Calculated properties

In2O3 (Ia-3) with Ta on 6.25% of the In sites (1.9×10²¹ cm⁻³), periodic array of neutral dopants, site beside 6 O, at the undoped r2SCAN lattice, site symmetry 2, no spin-orbit coupling / HSE06 on r2SCAN geometries (remark: not checked against measurements; another form is close in energy, and other methods may prefer it) / E_F relative to the CB edge (undoped host, equal number of excess electrons, jellium countercharge): 2.501 eV
ZnO (space group P63mc) with 2.08% Al occupancy of the Zn sites (8.8×10²⁰ Al atoms per cm³), periodic neutral impurities, r2SCAN lattice of the undoped host, spin-orbit coupling neglected / TASK on r2SCAN geometries (remark: not checked against measurements) / Fermi energy referenced to the CBM (RBA, dopant-free host, same electron density): 0.979 eV / DOS(E_F) of the pristine host under equivalent rigid-band electron doping: 1.7e+21 per eV per cm³
ZnO (space group P63mc) with 2.08% H occupancy of the O sites (8.8×10²⁰ H atoms per cm³), periodic impurity array (q = 0), undoped r2SCAN latt. params., site sym. 3m, w/o SOC / LAK on r2SCAN geometries (remark: not checked against measurements; another form is close in energy, and other methods may prefer it) / E_F relative to the CB edge (undoped host, equal number of excess electrons, jellium countercharge): 1.026 eV
heavily Sb-doped 4H-SiC (P6_3mc) with 6.25% substitution on the Si sublattice (3.0×10²¹ cm⁻³), charge-neutral periodic doping, quasicubic site bonded to 4 carbon atoms, cell fixed to the undoped r2SCAN lattice, dopant site symmetry 3m, no spin-orbit interaction / HSE06 on r2SCAN geometries (remark: not checked against measurements; another form is close in energy, and other methods may prefer it) / Fermi energy referenced to the CBM (RBA, dopant-free host, same electron density): 0.547 eV / DOS(E_F) of the pristine host under equivalent rigid-band electron doping: 1.1e+22 per eV per cm³